Simulation summary

ordered GeS0.25Se0.75 [R-3m]
functional: DFT (PBEsol)
energy of formation: -0.25 eV per atom

rutile GeO2
functional: LAK
energy relative to the Pa-3 structure: -252.6 meV/atom

BaNiGa2 [R-3m]
functional: r2SCAN meta-GGA
resistivity times mean free path, ρλ (in the basal plane): 9.636 10⁻¹⁶ Ω m²
resistivity times mean free path, ρλ (along c): 21.19 10⁻¹⁶ Ω m²

GaAl3N3P [Amm2]
functional: HSE06 hybrid DFT
mean electron mass: 0.27 electron masses